crystal, system, theory, remark, smallest-magnitude principal value of the ¹¹B hyperfine tensor [MHz], principal ¹¹B hyperfine coupling constant with the second-largest absolute value [MHz], boron-11 HFC principal value (largest in magnitude) [MHz], core-polarization contribution to the ¹¹B isotropic hyperfine coupling constant [MHz]
h-boron nitride, "complex formed by a boron-on-nitrogen antisite defect and a boron-on-nitrogen antisite defect, at the measured lattice, charge +1, spin 1/2, about Cs symmetry, nucleus: B with 2 N at 1.44 to 1.45 Å and 1 B at 1.79 Å, 1.79 Å from the atom with the most spin, mean of 2 alike", HSE06, in a test radical the isotropic part was over 25% off the all-electron value, -7.45, -8.90, -9.65, 0.27